Simulation summary

Crystal	Symmetry	System	Theory	Remark	Result
Ti2TaMo6	C2/m	-	HISS	-	density of states N(E) averaged over approximately EF ± 0.2 eV 0.655 states/eV per atom
Sc2ZrN2	R-3m	(11-20) surface, 11.2 Å film	r2SCAN+SOC	-	density of states N(E) averaged over approximately EF ± 0.2 eV 0.585 states/eV per atom
(010) Ti2NbC surface	C2/m	10.6 Å thin film	HISS	-	density of states N(E) averaged over approximately EF ± 0.2 eV 0.576 states/eV per atom
(100) BaNbRhAs2 surface	I-4m2	8.2 Å thin film	r2SCAN+SOC	-	density of states N(E) averaged over approximately EF ± 0.2 eV 0.681 states/eV per atom
Hf2TaS5Te	Cm	-	DFT-LDA	-	density of states N(E) averaged over approximately EF ± 0.2 eV 0.349 states/eV per atom
(110) MnPt2Al surface	P4/mmm	8.0 Å thin film	DFT-LDA	not the ground state; doubtful	density of states N(E) averaged over approximately EF ± 0.2 eV 0.544 states/eV per atom
SrCaAu2Ga2	P-3m1	-	HSE	-	density of states N(E) averaged over approximately EF ± 0.2 eV 0.428 states/eV per atom
(11-20) Ni3AuInBi surface	P3m1	8.8 Å thin film	r2SCAN+rVV10	-	density of states N(E) averaged over approximately EF ± 0.2 eV 0.659 states/eV per atom
Sc2NiIn2Sn4	Cmmm	(100) surface, 4.2 Å film	GGA-PBEsol	-	density of states N(E) averaged over approximately EF ± 0.2 eV 0.629 states/eV per atom
Zn2InAl2	-	(100)-cut slab, ≈10-Å-thick layer with the outermost In substituted by Sn, indices in the ordered crystal's lattice basis	HSE	doubtful	density of states N(E) averaged over approximately EF ± 0.2 eV 0.374 states/eV per atom
(110) Mn2Ag2AsS6 surface	C2/m	15.2 Å thin film	HSE	not the ground state	density of states N(E) averaged over approximately EF ± 0.2 eV 0.163 states/eV per atom; spin polarisation near the Fermi level 93.30 %; maximum local spin moment 3.747 μ_B
Mg2YPd	Cmcm	-	GGA-PBEsol	-	density of states N(E) averaged over approximately EF ± 0.2 eV 0.583 states/eV per atom; shear modulus (VRH average) 29.20 GPa; E_VRH 76.20 GPa; isotropic Poisson ratio (VRH) 0.305; polycrystalline longitudinal sound velocity 4.697 km/s; polycrystalline transverse sound velocity 2.489 km/s